acetic acid adsorbed on AlN(0001), with OH on three in four of the top Al atoms and H2O on the rest (coverage 1.00 per nm², reacted: split into C2H3O2 (on Al) and H (on O), 1 O-H bond opened) was studied in r2SCAN+rVV10 (remark: not checked against measurements; the slab has an unscreened polarization field; the surface is metastable, as it has a lower form; other products may be lower), where its reactive adsorption energy E_ads vs. gas-phase adsorbate (more negative = stronger binding) equals -1.10 eV.
the N2O/GaAs(110) adsorption system with a bare substrate (coverage 0.74 per nm², reacted: split into N2 (unbound) and O (on Ga), 1 N-O bond opened) was studied in HSE06-D3//r2SCAN+rVV10 (remark: the same calculation in r2SCAN+rVV10 missed its lab check; other products may be lower), where its reactive adsorption energy E_ads vs. gas-phase adsorbate (more negative = stronger binding) equals -2.21 eV.
Within ωB97M-V//r2SCAN+rVV10, Zn(CH2CH3)2 on a clean GaP(110) slab (coverage 0.80 per nm², reacted: split into ZnC2H5 (on P) and C2H5 (on Ga), 1 Zn-C bond opened) (remark: the same calculation in r2SCAN+rVV10 missed its lab check; other products may be lower) is found to have a reactive adsorption energy E_ads vs. gas-phase adsorbate (more negative = stronger binding) of -1.80 eV.
Within vdW-DF2, H2 on the Ti-ended clean TiN(111) slab (coverage 1.08 per nm², reacted: split into 2 × H (on Ti), 1 H-H bond opened) (remark: the same calculation in r2SCAN+rVV10 missed its lab check; other products may be lower) is found to have a reactive adsorption energy E_ads vs. gas-phase adsorbate (more negative = stronger binding) of -2.52 eV.
SiH2I2 on hydroxylated wurtzite-phase ZnO(0001) carrying 5.6 μ-OH groups per nm² (coverage 0.92 per nm², reacted: split into SiH2 (on O) and 2 × I (on Zn), 2 I-Si bonds opened) was studied in HSE06-D3//r2SCAN+rVV10 (remark: not checked against measurements; the slab has an unscreened polarization field; other products may be lower), where its reactive adsorption energy E_ads vs. gas-phase adsorbate (more negative = stronger binding) equals -5.95 eV.
SOCl2 adsorbed on the clean m-HfO2(-111) surface (coverage 0.76 per nm², reacted: split into SOCl (on Hf and O) and Cl (on Hf), 1 S-Cl bond opened) was studied in HSE06-D3//r2SCAN+rVV10 (remark: not checked against measurements; other products may be lower), where its reactive adsorption energy E_ads vs. gas-phase adsorbate (more negative = stronger binding) equals -3.24 eV.
SiH(NMe2)3 adsorbed on W(110), with half a layer of O in threefold hollows (2×1) (coverage 0.88 per nm², reacted: split into SiC6H18N3 (on O) and H (on W), 1 Si-H bond opened) was studied in r2SCAN+rVV10 (remark: not checked against measurements; other products may be lower), where its reactive adsorption energy E_ads vs. gas-phase adsorbate (more negative = stronger binding) equals -2.03 eV.
HNMe2 adsorbed on Ge(100)-(2×1), with one SH and one H on each dimer, and every SH on the same side of the row (coverage 0.78 per nm², reacted: C2H8N (with H from the surface, unbound)) was studied in HSE06-D3//r2SCAN+rVV10 (remark: not checked against measurements; other products may be lower), where its reactive adsorption energy E_ads vs. gas-phase adsorbate (more negative = stronger binding) equals -0.82 eV.
ClF3 on the (111) face of fluorinated bixbyite In2O3 with 3.4 bridging F/nm² (coverage 0.56 per nm², reacted: split into FCl (on O) and 2 × F (on In), 2 Cl-F bonds opened) was studied in HSE06-D3//r2SCAN+rVV10 (remark: not checked against measurements; other products may be lower), where its reactive adsorption energy E_ads vs. gas-phase adsorbate (more negative = stronger binding) equals -2.75 eV.
α-cristobalite SiO2(101) with 4.9 OCH3 per nm² and adsorbed O3 (coverage 0.61 per nm², reacted: split into CH2O (with CH2 from the surface, unbound) and O2 (unbound), 1 O-O bond opened) was studied in RPBE-D3//r2SCAN+rVV10 (remark: not checked against measurements; other products may be lower), where its reactive adsorption energy E_ads vs. gas-phase adsorbate (more negative = stronger binding) equals -3.18 eV.
atomic N adsorbed on bare monoclinic WO3(001) (coverage 0.92 per nm², reacted: NO (with O from the surface, on W)) was studied in rev-vdW-DF2//r2SCAN+rVV10 (remark: not checked against measurements; other products may be lower), where its reactive adsorption energy E_ads vs. gas-phase adsorbate (more negative = stronger binding) equals -2.44 eV.
Within rev-vdW-DF2//r2SCAN+rVV10, GaN(10-10) with one OH on each top Ga and one H on each top N, with adsorbed HBr (coverage 1.01 per nm², reacted: split into Br (unbound) and H (on O), 1 Br-H bond opened) (remark: not checked against measurements; other products may be lower) is found to have a reactive adsorption energy E_ads vs. gas-phase adsorbate (more negative = stronger binding) of -0.96 eV.
Within RPBE-D3//r2SCAN+rVV10, MeSH adsorbed on bare monoclinic ZrO2(-111) (coverage 0.75 per nm², reacted: split into CH3S (on Zr) and H (on O), 1 S-H bond opened) (remark: not checked against measurements; other products may be lower) is found to have a reactive adsorption energy E_ads vs. gas-phase adsorbate (more negative = stronger binding) of -1.15 eV.
Cl2 on the bare (110) surface of rutile SnO2 (coverage 0.78 per nm², reacted: split into Cl (on O) and Cl (on Sn), 1 Cl-Cl bond opened) was studied in r2SCAN+rVV10 (remark: not checked against measurements; depends on the slab's thickness; other products may be lower), where its reactive adsorption energy E_ads vs. gas-phase adsorbate (more negative = stronger binding) equals -1.44 eV.
atomic N adsorbed on zinc-blende ZnS(110), with one H2S for each top Zn, a third of them split into SH and H (coverage 0.82 per nm², reacted: NSH2 (with H2S from the surface, on Zn)) was studied in ωB97M-V//r2SCAN+rVV10 (remark: not checked against measurements; the surface is metastable, as it has a lower form; other products may be lower), where its reactive adsorption energy E_ads vs. gas-phase adsorbate (more negative = stronger binding) equals -3.28 eV.
EtSH adsorbed on bare 4H-SiC(11-20) (coverage 0.93 per nm², reacted: split into C2H5S (on Si) and H (on C), 1 S-H bond opened) was studied in r2SCAN+rVV10 (remark: this method missed its lab check; other products may be lower), where its reactive adsorption energy E_ads vs. gas-phase adsorbate (more negative = stronger binding) equals -3.20 eV.
CF2 adsorbate on a clean TiO2(001) substrate (anatase phase) (coverage 0.78 per nm², reacted: split into CF (on O and Ti) and F (on Ti), 1 C-F bond opened) was studied in ωB97M-V//r2SCAN+rVV10 (remark: not checked against measurements; the real surface's reconstruction is left out; the surface is metastable, as it has a lower form; other products may be lower), where its reactive adsorption energy E_ads vs. gas-phase adsorbate (more negative = stronger binding) equals -3.46 eV.